{"compound": "clean RuAl(110)", "system": "surface Ru atom (bonded to 6 Al and 4 Ru, and to Hf of the adsorbate; 0.1 Å below the adsorbate-free surface's top heavy atom) beside reacted HfCl4 (split into Cl3Hf (on Al and Ru) and Cl (on Al and Ru)), areal coverage of 1.00 per square nanometer", "method": "r2SCAN ΔSCF on r2SCAN+rVV10 geometries", "remark": "its lab check passed, but had no case like this; its calibration, in a metal, may not carry over; other products may be lower", "core-level Ru 3d5/2 binding energy (from the Fermi level, calibrated to one measured line) [eV]": 278.82}
{"compound": "(10-10) surface of LaCl3", "system": "reaction La(NH3)* + 3 Cl* → La vacancy + LaCl3(NH3)(g) at a top La atom (originally bonded to 8 Cl), cell area 1.96 nm²", "method": "ωB97M-V//r2SCAN+rVV10", "remark": "not checked against measurements", "desorption energy of the etch product [eV]": 5.41}
{"compound": "fcc nickel", "system": "migration of the Al_Ni–V_Ni pair, path: the lowest for long-range travel", "method": "DFT-PBEsol", "remark": "a rival form or path lies close; the same calculation in RPBE missed its lab check", "migration volume (positive if pressure raises the barrier) [Å³]": 1.6, "slope of the migration barrier with tensile biaxial strain in the (111) plane (minimum over orientations) [meV/%]": -33, "slope of the migration barrier with tensile biaxial strain in the (111) plane (maximum over orientations) [meV/%]": -32, "slope of the migration barrier with tensile strain under uniaxial stress along [100] (minimum over orientations) [meV/%]": -89, "slope of the migration barrier with tensile strain under uniaxial stress along [100] (maximum over orientations) [meV/%]": 43}
{"compound": "IGZO", "space_group": "P2/m", "system": "Sn_Ga–O_i complex, Ga and Zn ordered in rows, charge -1, Cs symmetry, local vibrational mode: the highest of 2 found about its light atoms, mainly a stretch of Sn-O", "method": "DFT-r2SCAN", "remark": "further local modes may be missing", "share of the mode's kinetic energy (on the defect's O)": 0.47, "share of the mode's kinetic energy (on a nearby O, the highest in share of 3 such)": 0.19, "share of the mode's kinetic energy (on a nearby O, the 2nd highest in share of 3 such)": 0.14, "share of the mode's kinetic energy (on a nearby O, the 3rd highest in share of 3 such)": 0.12, "share of the mode's kinetic energy (on a Sn 1.93 Å from the defect's O)": 0.02}
{"compound": "stepped (000-1) surface of 4H-SiC (bilayer step height), all other surface sites capped by H", "system": "reaction Si2H6(g) → SiH3* + SiH3* (dissociative adsorption; SiH3 goes to the C atom and SiH3 to the Si atom) at an atom of a step's edge and a top atom bonded to it (bare Si and bare C), surface supercell of 2.62 nm²", "method": "rev-vdW-DF2//r2SCAN+rVV10", "remark": "r2SCAN+rVV10 missed its lab check on barriers; other bonds change too; the product isn't quite the equation's", "reverse barrier [eV]": 0.95}
{"compound": "ZrO2:Sc,Ta (3.12 and 3.12 cat%, respectively) in the monoclinic P21/c phase", "system": "0 GPa, Zr30ScTaO64 quasirandom supercell, single configuration", "method": "r2SCAN+rVV10", "effective coordination number of Sc": 6.6, "mean bond length of Sc [Å]": 2.156, "effective coordination number of Zr": 6.7, "mean bond length of Zr [Å]": 2.141, "effective coordination number of Ta": 6.6, "mean bond length of Ta [Å]": 2.044}
{"compound": "Cu–Zr pair (neutral atoms, isolated)", "system": "lowest-energy spin-unrestricted solution found", "method": "scalar-relativistic r2SCAN", "expectation value of S² (0.6 Å apart)": 8.75, "expectation value of S² (0.7 Å apart)": 3.78, "expectation value of S² (0.8 Å apart)": 3.78, "expectation value of S² (0.9 Å apart)": 3.77, "expectation value of S² (1 Å apart)": 3.77, "expectation value of S² (1.1 Å apart)": 3.77}
{"compound": "SiO2(101) (α-cristobalite, 4.9 single silanols/nm²)", "system": "band of the O-H stretch of hydrogen-bonded OH bonded to Si (the lower in wavenumber of 2 such; one mode per cell) at the reacting site after the step O-H* + Hf(MeCp)2Me(OMe) → O-Hf(MeCp)2(OMe)* + CH4, simulation cell of 1.6 nm²", "method": "rev-vdW-DF2", "remark": "such values missed their lab check in r2SCAN+rVV10; the product may have lower forms", "harmonic wavenumber [cm-1]": 3308}
{"compound": "amorphous phase of Na2Si2O5", "system": "reaction Na-O + H2O → Na-OH + H-O of one molecule with one Na-O bond, one representative site: d(Na–O) = 2.23 Å, attacked Na neighbors 5 O, leaving O neighbors 1 Si + 3 Na, ∠Na–O–X = 97°, 97°, 134° from this bond", "method": "r2SCAN on r2SCAN+rVV10 geometries", "remark": "barely checked against measurements; a learned potential made the glass; other bonds change too; probably about 0.2 eV too low, to judge by coupled cluster on molecules; the search is unsure in glasses with a metal; the attacked bond doesn't fully break", "transition-state energy (relative to the free gas and the empty glass) [eV]": 0.76}
{"compound": "post-abstraction complex for NiCl2 + SiH3 → NiCl + SiH3Cl (gas phase)", "system": "multiplicity = 2", "method": "PW6B95-D3(BJ)//ωB97X-D3(BJ)", "remark": "not checked against measurements", "enthalpy at 298 K relative to the separated reactants [kJ/mol]": -214.4}
{"compound": "the aqueous reaction HF + Si(NH2)3(SiH3) → SiF(NH2)3 + SiH4", "system": "undissociated molecules at 1 mol/L in pure water, no explicit solvent", "method": "r2SCAN-D4/SMD//B3LYP-D4", "remark": "checked against only a few measurements; the continuum hydrates HF too weakly", "Gibbs energy of reaction at 25 °C [kJ/mol]": -168.6}
{"compound": "polar o-phase of ZrO2 (Pca2₁)", "system": "stress-free, uniform polarization reversal through the tetragonal structure", "method": "DFT (LDA)", "remark": "the same calculation in r2SCAN+rVV10 missed its lab check; real films switch at far lower fields", "intrinsic coercive field from the path's steepest slope (forward) [MV/cm]": 11.1, "intrinsic coercive field from the path's steepest slope (backward) [MV/cm]": 11.1}